Crystal	Symmetry	Theory	Theoretical excess of the least direct gap over the band gap by DD-RSH-CAM [eV]
Sr2Ag2SeSF2	#51	DD-RSH-CAM with spin-orbit coupling	0.00
NaAcOTe	#129	DD-RSH-CAM with spin-orbit coupling	0.09
Ca3Cd2As2Se2	#166	DD-RSH-CAM with spin-orbit coupling	0.03
SnF3	#148	DD-RSH-CAM with spin-orbit coupling	0.28
LiCuAl2S4	P21	DD-RSH-CAM with spin-orbit coupling	0.01
NaLaTi2O6	#155	DD-RSH-CAM with spin-orbit coupling	0.09
BeZnSi2As4	#82	DD-RSH-CAM with spin-orbit coupling	0.00
CsTeO2F	#14	DD-RSH-CAM with spin-orbit coupling	0.10
BaLuHO2	#74	DD-RSH-CAM with spin-orbit coupling	0.58
β-Ga2Se3	Cc	DD-RSH-CAM with spin-orbit coupling	0.00
RbBe2(BO3)F2	#155	DD-RSH-CAM with spin-orbit coupling	0.00
NaSr6O6F	#148	DD-RSH-CAM with spin-orbit coupling	0.04
MgV2O6	P-31m	DD-RSH-CAM	0.06
CuSi2N3	Cmc21	DD-RSH-CAM with spin-orbit coupling	0.30
CdI	#164	DD-RSH-CAM with spin-orbit coupling	0.00
NaAlGeTe4	#82	DD-RSH-CAM with spin-orbit coupling	0.28
GaAl2N3	#36	DD-RSH-CAM with spin-orbit coupling	0.00
Ca3WO6	P21/c	DD-RSH-CAM with spin-orbit coupling	0.19
MgHg3S4	#215	DD-RSH-CAM with spin-orbit coupling	0.00
Ba3NF3	#11	DD-RSH-CAM with spin-orbit coupling	0.32
GeTe	#186	DD-RSH-CAM with spin-orbit coupling	0.63
KAgHgGeS4	#82	DD-RSH-CAM with spin-orbit coupling	0.49
Al12C5S8	I-4	DD-RSH-CAM	0.11
Be2GaGeSiN5	#21	DD-RSH-CAM with spin-orbit coupling	0.06
Zn8(NH2)3(OH)2F11	#1	DD-RSH-CAM with spin-orbit coupling	0.11
RaHfN2	#33	DD-RSH-CAM with spin-orbit coupling	0.00
chalcopyrite ZnGeN2	-	DD-RSH-CAM with spin-orbit coupling	0.00
MgWN2	#194	DD-RSH-CAM with spin-orbit coupling	0.60
Sn3O4F4	#14	DD-RSH-CAM with spin-orbit coupling	0.00
Sr3CaNb4Si2O14	P21	DD-RSH-CAM with spin-orbit coupling	0.05
LiNbO2	P63/mmc	DD-RSH-CAM with spin-orbit coupling	0.00
CaBi2S4	#166	DD-RSH-CAM with spin-orbit coupling	0.00